Simulation summary

When NbTaO5 (Pmc2_1) (-2.25% biaxial strain in the (001) plane, other dimensions held) is calculated with PBE0@PBE (remark: doubtful: a control may not isolate what it is meant to, or may not be quite as described), the calculated smallest direct gap is 5.415 eV. When yttrium pyrogermanate (Y2Ge2O7) (C2/m) is calculated with PBEsol, the calculated smallest direct gap is 4.029 eV.